Computed values

Calculations on hafnium vacancies in monoclinic HfO₂ (charge -4) with DFT (PBEsol) (remark: a lower structure may have been missed; this charge state may not be the stable one) yield a distance from the vacant site to O (the 7th nearest O) of 2.44 Å.
Calculations on a vacancy on Ga's site in α-Ga2O3 in R-3c (charge -3) with hybrid DFT (HSE06) (remark: a lower structure may have been missed; this charge state may not be the stable one) yield a distance from the vacant site to O (the 3 nearest O) of 2.08 Å and a distance from the vacant site to O (the 4th to 6th nearest O) of 2.22 Å.